{"formula": "Al₂NP", "sg": "R3m, rhombohedral", "xc": "DFT-LDA", "atomic volume [A^3/atom]": 15}
{"formula": "CeCoGe₃", "sg": "I4mm, tetragonal", "xc": "r2SCAN meta-GGA", "unit cell dimension a [Å]": 4.287, "cell parameter along the c axis [Å]": 9.692, "D_calc [g/cm^3]": 7.773, "mean NN distance [Å]": 2.451, "shortest center-to-vertex distance in the Ce coordination polyhedron [Å]": 3.088, "longest center-to-vertex distance in the Ce coordination polyhedron [Å]": 3.466, "experiment": "a = 4.32 Å (BaNiSn3 type)"}
{"formula": "V₂CGe", "sg": "C2/m, monoclinic", "xc": "HSE06 hybrid DFT", "density of states within about 0.2 eV of the Fermi energy [states/eV per atom]": 0.604, "mean Fermi velocity ⟨vF⟩ [10⁵ m/s]": 4.149}
{"formula": "As₃PTe₆", "sg": "Pm, monoclinic", "xc": "HSE06+D3(BJ)", "atomic volume [A^3/atom]": 26}
{"formula": "CoAuAgIn₂", "sg": "P3m1, trigonal", "xc": "HISS", "remark": "doubtful: the cell isn't fully relaxed", "density of states within about 0.2 eV of the Fermi energy [states/eV per atom]": 0.345, "spin polarization near the Fermi level [%]": -38.40, "largest local spin magnetic moment μ_spin [μ_B]": 2.402}
{"formula": "CsRb₃H₄Po₄", "sg": "Imm2, orthorhombic", "xc": "DFT (PBEsol)", "atomic volume [A^3/atom]": 33}
{"formula": "SnGe₂Si₃N₈", "sg": "R-3m, rhombohedral", "xc": "DFT-LDA", "elastic modulus C13 [GPa]": 80.77, "elastic modulus C33 [GPa]": 584.0, "elastic modulus C44 [GPa]": 184.5, "Hill-averaged Poisson ratio": 0.186, "empirically predicted hardness HV [GPa]": 30.37, "longitudinal sound speed in the polycrystalline material [km/s]": 9.445}
{"formula": "RbLiZnF₆", "sg": "P312, trigonal", "case": "+1.5% uniaxial strain along [0001]", "xc": "HSE06 hybrid DFT", "frequency of the lowest Γ-point optical mode (negative values denote imaginary frequencies) [1/cm]": -440.6}